First-principles data

r2SCAN meta-GGA predicts that Na3Y(BO3)2 (P2_1/c) has a shear modulus of 26.4 GPa, a Young's modulus of 69.3 GPa, a Poisson ratio of 0.31, a density of 3.15 g/cm³, a hydrostatic bulk modulus of 60.8 GPa and a universal anisotropy index of 2.2. r2SCAN+rVV10 gives Ga2BiSb (I-42d) a quadrupole coupling size (Bi) of 1.93 MHz, a highest NQR line (Bi) of 0.322 MHz, a field gradient Vzz (Sb) of 0.13 ×10²¹ V/m², a field gradient's asymmetry (Sb) of 0.00, a quadrupole coupling size (Sb) of 1.74 MHz and a highest NQR line (Sb) of 0.523 MHz.